When barium copper phosphide (BaCu4P2) (R-3m) ((0001)-plane biaxial strain: -3%) is calculated with r2SCAN, the strain perpendicular to the (0001) plane is 2.213 %.

When radium zinc phosphide (RaZn2P2) (P-3m1) is calculated with r2SCAN (remark: doubtful), the electron effective mass is 0.40 m_e.